Computed values

When a neutral O vacancy (site 1 of 4) in Sr3Al2Hf3O12 (space group R3) (40-atom cell) is calculated with GW (G₀W₀@HSE06) (remark: doubtful), the computed maximum bandgap in the neighbourhood of the Fermi energy is 3.889 eV. We ran rVV10 on a sheet of YHSe2 (space group P21/m) (1 layer) and found that its formation energy per atom is -1.09 eV per atom. We ran HSE on the (10-10) surface of Zr3Ti3Ge2Si (space group P-62m) (12.1 Å film) (remark: doubtful: it includes the strain energy of another functional's geometry) and found that its surface energy per unit area is 2.33 J/m^2. When a thin film exposing the (110) face of IrTaTi2 (roughly 9 Å in thickness, outermost Ir sites occupied by Rh) is calculated with DFT-LDA, the average DOS within approximately ±0.2 eV of the Fermi level is 1.020 states/eV per atom.